Calculated properties

Within harmonic transition-state theory on rev-vdW-DF2, O₃* → O₂* + O* on Ru(0001) precovered with 2.9 C₂H₅/nm² (A = 1.02 nm²) (remark: this method missed its lab check on clean surfaces' barriers; an adsorbed state may be short-lived; it may split as it lands; the layer rearranges into a higher form than its reference, and a lower one may exist; the search may have missed a lower arrangement of the layer; no saddle, as the path falls straight to the products; may be too fast, as any rise to the separated fragments isn't counted; a reactant or product has no intact minimum) is found to have a log10 of the backward rate constant in s⁻¹ (300 °C, per site at unit coverages) of -17.1. Within harmonic transition-state theory on optB88-vdW//rev-vdW-DF2, the reaction Ni(NO)* → Ni* + NO* on Al-terminated Ni₂Al₃(101̄1) (remark: the same calculation in rev-vdW-DF2 missed its lab check on barriers) is found to have a log10 of the backward rate constant in s⁻¹ (300 °C, per site at unit coverages) of 1.4. Within harmonic transition-state theory on RPBE//rev-vdW-DF2, the dissociation of adsorbed SiHF₃ into adsorbed SiHF₂ and F on Rh(100) (remark: it probably has a faster way to split; DFT didn't follow the whole path) is found to have a log10 of the backward rate constant in s⁻¹ (300 °C, per site at unit coverages) of 9.3 and a log10 of the reaction probability per collision from the gas (300 °C) of -13.8. Within harmonic transition-state theory on r2SCAN+rVV10//rev-vdW-DF2, the dissociation of adsorbed RuH₂ into adsorbed RuH and H on the Al/Ru-terminated RuAl(110) surface (remark: the same calculation in rev-vdW-DF2 missed its lab check on barriers; the slab's lower magnetic state isn't used) is found to have a log10 of the backward rate constant in s⁻¹ (300 °C, per site at unit coverages) of 8.2. Within harmonic transition-state theory on RPBE//rev-vdW-DF2, H transfer to the surface (SiHCl₃* → SiCl₃* + H*) on the Si-terminated (112) slab of tetragonal MoSi₂ with a preadsorbed F layer of 16.9 atoms nm⁻² (A = 1.24 nm²) (remark: the surface itself rearranges; the layer rearranges into a higher form than its reference, and a lower one may exist; the layer has a lower arrangement that the search missed; may include a further rebuilding of the surface; further bonds break past the saddle) is found to have a log10 of the backward rate constant in s⁻¹ (300 °C, per site at unit coverages) of -7.7. the SiH₄* → SiH₃* + H* step on Si-terminated CoSi₂(111) at a CH₂CHCH₂ precoverage of 6.3 nm⁻² (A = 1.12 nm²) was studied in harmonic transition-state theory on r2SCAN+rVV10//rev-vdW-DF2 (remark: the same calculation in rev-vdW-DF2 missed its lab check on clean surfaces' barriers; the surface itself rearranges; the layer rearranges into a higher form than its reference, and a lower one may exist; the barrier may be too high, as the path starts above the reactants' lowest state; the search may have missed a lower arrangement of the layer; the barrier may be too low, as DFT didn't follow the whole path), where its log10 of the backward rate constant in s⁻¹ (300 °C, per site at unit coverages) equals -4.7. Within harmonic transition-state theory on rev-vdW-DF2, *CH₃CH₂OH → *CH₃CH₂O + *H on Mo(110) predosed with oxygen to 10.7 atoms nm⁻² (A = 1.12 nm²) (remark: this method missed its lab check on clean surfaces' barriers; the layer rearranges into a lower form than its reference; the layer has a lower arrangement that the search missed) is found to have a log10 of the backward rate constant in s⁻¹ (300 °C, per site at unit coverages) of -2.3. Within harmonic transition-state theory on RPBE//rev-vdW-DF2, the splitting of surface-bound HCOOH into surface-bound COOH and H on the iridium (111) surface already carrying 1.2 ethylcyclopentadienyl ligands per square nanometer (A = 1.61 nm²) is found to have a log10 of the backward rate constant in s⁻¹ (300 °C, per site at unit coverages) of 1.8. Within harmonic transition-state theory on r2SCAN+rVV10//rev-vdW-DF2, the reaction Ni(acac)2* + H* → Ni(acac)* + Hacac* on Ni/Si-terminated NiSi(010) (axes b < a < c) (Hacac: acetylacetone (enol), acac: acetylacetonate) (remark: the same calculation in rev-vdW-DF2 missed its lab check on barriers; the surface itself rearranges; only an estimate, as no saddle converged) is found to have a log10 of the backward rate constant in s⁻¹ (300 °C, per site at unit coverages) of -0.3. the reaction HfCpCl3* + SiI3* → HfCpCl2* + SiClI3* on Si-terminated HfSi(210) (axes b < c < a) was studied in harmonic transition-state theory on RPBE//rev-vdW-DF2 (remark: an adsorbate has partly split; a pose with a barely broken bond is lower; the barrier may be too low, as DFT didn't follow the whole path), where its log10 of the backward rate constant in s⁻¹ (300 °C, per site at unit coverages) equals 5.2. the reaction Hf(MeCp)2N* + H* → Hf(MeCp)N* + MeCpH* on Hf/N-terminated HfN(100) (MeCpH: 1-methylcyclopentadiene) was studied in harmonic transition-state theory on optB88-vdW//rev-vdW-DF2 (remark: the same calculation in rev-vdW-DF2 missed its lab check on barriers; the saddle is only one stage's, and another may be higher; the barrier may be far too high, as the path may not begin at the reactant's lowest pose; DFT didn't follow the whole path), where its log10 of the backward rate constant in s⁻¹ (300 °C, per site at unit coverages) equals 3.5.